Ag2HgGeS3Se (Cm), (010) surface, 15.9 Å film; rMS-RPBEl (remark: doubtful: it includes the strain energy of another functional's geometry); E_surf 0.08 J/m2
SrZn (Pnma), (001) surface, 6.2 Å film; PET-MAD-S 1.6 (machine-learned potential); E_surf 0.55 J/m2
Sr2CuGe2 (C2/m), (010) surface, 8.7 Å film; vdW-DF3-opt2 (remark: doubtful: it includes the strain energy of another functional's geometry); E_surf 0.93 J/m2
Au4Sn2Bi3 (C2/m), (001) surface, 8.1 Å film; PBEsol; E_surf 0.41 J/m2
AuInTe2 (I-42m, no. 121), (001) face, 6.9 Å thick film; PBEsol; E_surf 0.09 J/m2
YPdAs (P63mc), (11-20) surface, 6.4 Å film; r2SCAN; E_surf 1.32 J/m2
NbFe4Pt5 (P4/mmm, no. 123), (101) face, 10.8 Å thick film; PBEsol; E_surf 2.48 J/m2
bowieite (Rh2S3), (010) face, 6.0 Å thick film; HSE06 (remark: doubtful: it includes the strain energy of another functional's geometry); E_surf 1.24 J/m2
ordered ZnSe0.4Te0.6 (Imm2, no. 44), (100) face, 4.2 Å thick film; HSE12+SOC (remark: doubtful: it includes the strain energy of another functional's geometry); E_surf 0.23 J/m2
YbRu2Ge2 (I4/mmm, no. 139), (100) face, 6.3 Å thick film; r2SCAN+SOC (remark: doubtful: it includes the strain energy of another functional's geometry); E_surf 1.93 J/m2
CdSnBi2 (I-42d, no. 122), (110) face, 7.1 Å thick film; HSE06 (remark: doubtful: it includes the strain energy of another functional's geometry); E_surf 0.32 J/m2
quaternary Heusler MnRhCoSn (F-43m), (110) surface, 4.3 Å film; PET-OMat-S (machine-learned potential); E_surf 1.49 J/m2
LaCu2GaSn (P4/nmm, no. 129), (100) face, 4.4 Å thick film; r2SCAN+SOC (remark: doubtful: the cells may differ in a second way, such as a distortion that only some of them made, so their differences needn't come from the stated change); E_surf 1.18 J/m2
VRuCoGa (F-43m, no. 216), (110) face, 4.1 Å thick film; MACE-MPA-0 (machine-learned potential); E_surf 1.95 J/m2
Sr4Ca3 (I4/mmm, no. 139), (101) face, 9.1 Å thick film; HSE06 (remark: doubtful: it includes the strain energy of another functional's geometry); E_surf 0.40 J/m2
Ti3Cu2Al4 (C2/m, no. 12), (001) face, 13.5 Å thick film; LDA (remark: doubtful: it includes the strain energy of another functional's geometry); E_surf 2.02 J/m2